First-principles data

* O_i in amorphous InGaZnO4 generated with a cooling rate of 3 K/ps, at a site where it rests at charge 0 as a peroxide ion, with O bonded to In at 2.19 Å, In at 2.22 Å, Zn at 2.26 Å, and O bonded to Ga at 2.10 Å, Zn at 2.11 Å: DFT-r2SCAN (remark: a learned potential made the glass; not checked against measurements, and a related check on crystals missed; a single hole may be bound too weakly; one site in one model) (-/0) CTL below the CBM 0.73 eV, (2-/-) CTL below the CBM 0.92 eV, acceptor ionization energy (-/0) 0.83 eV, (2-/-) CTL above the VBM 0.64 eV